Computed values

## polar orthorhombic (Pca21) HfO2 with Y on 6.25% of the cation sites and compensating vacancies on 1.56% of the O sites, film orientation (001), biaxial strain +3%, alloy model: one Hf30Y2O63 SQS, domain state: single, tensor axes: 1 = long axis, 3 = P direction from the fluorite reference
DFT-LDA results
remark: not checked against measurements
effective piezoelectric coefficient d33,f of a clamped film along the film normal: -6.85 pm/V

## the coincidence interface of Cu(111) with Al-terminated α-Al2O3(0001), matched at 13:4 surface cells, rotated by 13.9°, Al2O3 strained by -4.2% and -4.2%
RPBE results
remark: not checked against measurements; an idealized interface; the partner is strained, as a thick film wouldn't be
work of cleavage in Cu, interfacial layer retained at the interface: 2.01 J m-2

## atomic O adsorbed on Si0.5Ge0.5(100)-(2×1), with one H on each dimer atom, at an adsorbate coverage of 0.82 per square nanometre
r²SCAN+rVV10 results
remark: not checked against measurements; one random arrangement of the alloy; a bond of the surface opens
binding energy to the surface (negative if bound): -6.43 eV
adsorption energy with respect to 1/2 O2(g): -3.59 eV

## gas-phase reaction S(OiPr)2 → SH(OiPr) + Me2CO
r²SCAN-D4//PBE0-D3(BJ) results
remark: not checked against measurements
heat of reaction at 298 K (ΔH, negative if exothermic): 6.4 kJ mol⁻¹

## CHOH(a) → HCO(a) + H(a) on CoSi2(110)-Co/Si
harmonic transition-state theory on RPBE//rev-vdW-DF2 results
decadic logarithm of the forward rate coefficient in s⁻¹ at 200 °C: 5.9
decadic logarithm of the forward rate coefficient in s⁻¹ at 300 °C: 7.0
decadic logarithm of the forward rate coefficient in s⁻¹ at 400 °C: 7.8
log10 of the reverse reaction rate per site in s⁻¹ at unit coverages and 300 °C: 4.6

## sapphire (alumina), substitutional copper impurity at the aluminum site
r2SCAN meta-GGA results
remark: the spin is unsure
m_loc(Cu), q = 0, PAW-sphere projection: 0.97 μB
m_loc(Cu), q = -1, PAW-sphere projection: 0.70 μB

## cubic boron nitride, titanium in an interstitial position
r2SCAN meta-GGA results
remark: this charge state isn't settled
Bader charge of the Ti atom in charge state +1: 1.35 e

## Fe2P-type palladium silicide
r²SCAN + Boltzmann transport with electron-phonon scattering results
remark: this method missed its lab check on Hall coefficients for a constant mean free path; the phonons aren't converged
ordinary low-field Hall coefficient RH for B ∥ a at 295 K (negative for electrons): 0.910 ×10⁻¹⁰ m³/C
normal Hall coefficient at 295 K in a weak magnetic field parallel to c (negative for n-type conduction): -7.70 ×10⁻¹⁰ m³/C
ordinary ⟨RH⟩ (295 K, B → 0, orientation average): -1.96 ×10⁻¹⁰ m³/C
phonon-limited Hall mobility at 295 K from direction-averaged transport coefficients: 8.9 cm2/V·s